* RhCo (P4/mmm), (101) surface, 10.5 Å film: PBEsol work function 5.18 eV
* Co3Si (#139), (100) facet, 7.1 Å slab: optB86b-vdW work function 4.99 eV
* Mg3Sc3Pd2Au (#189), (10-10) facet, 6.2 Å slab: r2SCAN work function 3.41 eV
* ScGeBiTe4 (#160), 2D sheet, 2-layer slab: optB88-vdW (remark: doubtful) work function 6.02 eV